Computed values

Within DFT-PBE, Ge3Si7 (space group Imm2) (-1.5% biaxial strain in the (001) plane) is found to have a direction-averaged hole mass mh (harmonic mean) of 0.174 mₑ, a ΔE vs. the undeformed cell of 4.782 meV per atom and an average in-plane stress (tensile positive) of -2.411 GPa.

Ag3 Br1 S1 (space group No. 146) (on the lattice of Ag3SI) was studied in DFT-PBEsol (remark: doubtful), where its direction-averaged hole mass mh (harmonic mean) equals 1.115 mₑ.